Formula, Space group, Case, Theory, Result
orthorhombic GaSb, Pmmn, keeping the AlSb lattice, DFT-PBE, mean nearest-neighbour distance 2.870 Å; average Ga-site bond length (6 nearest neighbors) 2.903 Å
tetragonal YFe4Al8, I4/mmm, "+1.6% (001) biaxial strain, out-of-plane dimension fixed", DFT-PBEsol, mean nearest-neighbour distance 2.583 Å; distance from aluminum to the closest atom in its first coordination shell 2.530 Å; distance from Al to its farthest first-shell neighbor 3.180 Å